## BaGe2O4 [Cmmm]
DFT-r2SCAN results
density: 5.14 g/cm³
energy above competing phases: 349 meV/atom
cohesive energy: 4.86 eV/atom
states at Fermi level: 0.10 per eV per atom

## ZnBaAs2O5 [P-1]
DFT-r2SCAN results
density: 4.78 g/cm³
cohesive energy: 4.47 eV/atom